DFT results

DFT-PBEsol run on tetragonal Mn2FeGaC (space group P4/mmm, #123), neutral Fe antisite on the Ga site (Fe_Ga), supercell of 30 atoms finished: density of states within about 0.4 eV of the Fermi energy = 0.959 states/eV per atom, spin polarisation of the electronic states near the Fermi level = -20.15 %, total spin magnetic moment of the cell = 25.26 Bohr magnetons, max. atomic spin moment m_s = 3.186 Bohr magnetons
mBEEF run on rhombohedral Mo2CrMn3 (space group R-3m, #166) finished: density of states within about 0.4 eV of the Fermi energy = 1.200 states/eV per atom
DFT-PBEsol run on V3Mo2Sn (space group Cmmm) finished: density of states within about 0.4 eV of the Fermi energy = 0.914 states/eV per atom, ΔH_mix relative to Mo5Sn (Cmmm) and V5Sn (Cmmm) = -102.4 meV/atom
OFR2 run on cubic TiCo2Si (space group Fm-3m, #225) finished: density of states within about 0.4 eV of the Fermi energy = 0.281 states/eV per atom, spin polarisation of the electronic states near the Fermi level = 76.51 %, max. atomic spin moment m_s = 1.026 Bohr magnetons
DFT-PBEsol run on monoclinic Ba2C2Cl (space group C2/c, #15) (remark: doubtful: the average over energy may be far from the value at the Fermi level itself, and can even change the other way) finished: density of states within about 0.4 eV of the Fermi energy = 0.355 states/eV per atom
DFT (r2SCAN) run on rhombohedral palladium monotelluride (space group R-3m, #166), neutral H interstitial defect (H_i), supercell of 28 atoms finished: density of states within about 0.4 eV of the Fermi energy = 0.482 states/eV per atom
DFT (r2SCAN) run on trigonal Hf2TaSe4Te2 (space group P3m1, #156), substitutional P impurity at the Te site (P_Te) (next to 3 Hf), substitution level 1/8 finished: density of states within about 0.4 eV of the Fermi energy = 0.304 states/eV per atom
DFT (r2SCAN) run on tetragonal RhPt3 (space group I4/mmm, #139), substitutional Ir impurity at the Rh site (Ir_Rh), substitution level 1/8 finished: density of states within about 0.4 eV of the Fermi energy = 1.528 states/eV per atom
hybrid DFT (HSE06) run on trigonal MgLaNi2P2 (space group P-3m1, #164), substitutional Al impurity at the Mg site (Al_Mg), substitution level 1/4 finished: density of states within about 0.4 eV of the Fermi energy = 0.302 states/eV per atom
r2SCAN-L run on cubic Zr8Zn7Cu (space group Fd-3m, #227), dopants far apart finished: density of states within about 0.4 eV of the Fermi energy = 0.681 states/eV per atom
DFT-PBEsol run on monoclinic Ca4FeMnNiC5 (space group Cm, #8) finished: density of states within about 0.4 eV of the Fermi energy = 0.478 states/eV per atom, spin polarisation of the electronic states near the Fermi level = -39.11 %, Hill shear modulus = 37.01 GPa, E_VRH = 96.93 GPa, highest zone-center phonon frequency of the computed cell = 1659 cm^-1, max. atomic spin moment m_s = 1.909 Bohr magnetons
HSE03 run on triclinic ScNi2Zn10 (space group P-1, #2) finished: density of states within about 0.4 eV of the Fermi energy = 0.354 states/eV per atom
r2SCAN+rVV10 run on triclinic Ag2Cu4O7F (space group P1, #1), closely spaced impurity pair finished: density of states within about 0.4 eV of the Fermi energy = 0.430 states/eV per atom, energy of the pair relative to the two isolated defects = -0.120 eV
DFT-PBEsol run on orthorhombic Sr2Pt5Ag5 (space group Pmmm, #47), substitutional Cu impurity at the Ag site (Cu_Ag) (12-fold site), substitution level 1/10 finished: density of states within about 0.4 eV of the Fermi energy = 0.404 states/eV per atom
hybrid DFT (HSE06) run on orthorhombic Nb13Au3 (space group Amm2, #38) finished: density of states within about 0.4 eV of the Fermi energy = 0.662 states/eV per atom
hybrid DFT (HSE06) run on rhombohedral Sc3Ti5N8 (space group R-3m, #166) finished: density of states within about 0.4 eV of the Fermi energy = 0.264 states/eV per atom, Hill shear modulus = 202.4 GPa, E_VRH = 487.3 GPa, single-crystal elastic constant C11 = 542.6 GPa, single-crystal elastic constant C12 = 139.3 GPa, single-crystal elastic constant C13 = 139.4 GPa
DFT-PBEsol run on Y5Ru2Ga (space group Fmmm), Ge substituting for Ga, 1 in 4 finished: density of states within about 0.4 eV of the Fermi energy = 0.794 states/eV per atom
GAM run on trigonal zirconium diboride (space group P-3m1, #164), substitutional Ni impurity at the Zr site (Ni_Zr), substitution level 1/18 finished: density of states within about 0.4 eV of the Fermi energy = 0.166 states/eV per atom
LAK run on cubic ZrFeRhGa (space group F-43m, #216), neutral Zr antisite on the Ga site (Zr_Ga), supercell of 32 atoms finished: density of states within about 0.4 eV of the Fermi energy = 0.494 states/eV per atom
DFT-PBEsol run on La3Cu4Al4 (space group I-42m), Au substituting for Cu, 1 in 12 finished: density of states within about 0.4 eV of the Fermi energy = 0.578 states/eV per atom
DFT (LDA) run on MgScPdNi (space group F-43m), neutral Ni vacancy, 32-atom cell finished: density of states within about 0.4 eV of the Fermi energy = 0.631 states/eV per atom
DFT-PBEsol run on orthorhombic Fe4RhNi3 (space group Pmma, #51), neutral Rh antisite on the Ni site (Rh_Ni) (site 3 of 3), supercell of 32 atoms finished: density of states within about 0.4 eV of the Fermi energy = 1.199 states/eV per atom, spin polarisation of the electronic states near the Fermi level = -2.17 %, total spin magnetic moment of the cell = 48.71 Bohr magnetons, max. atomic spin moment m_s = 2.592 Bohr magnetons
DFT (r2SCAN) run on Sc6SnPbS (space group P3m1) finished: density of states within about 0.4 eV of the Fermi energy = 1.034 states/eV per atom, ΔH_mix relative to Sc6Sn2S (P-3m1) and Sc6Pb2S (P-3m1) = 0.666 meV/atom
DFT (LDA) run on SrAu4Sb (space group F-43m), neutral B interstitial, 24-atom cell finished: density of states within about 0.4 eV of the Fermi energy = 0.294 states/eV per atom